Q: What does HSE06 give for Cl on O's site in amorphous Y2O3 (mean over sites, Fermi level at the valence band's top, against Cl2 molecules and O2 molecules) (remark: this method failed its lab check; a learned potential made the glass; the carrier often lies away from the defect)?
A: The formation energy of the defect with charge 0 is 3.68 eV and the formation energy of the defect with charge -1 is 8.31 eV.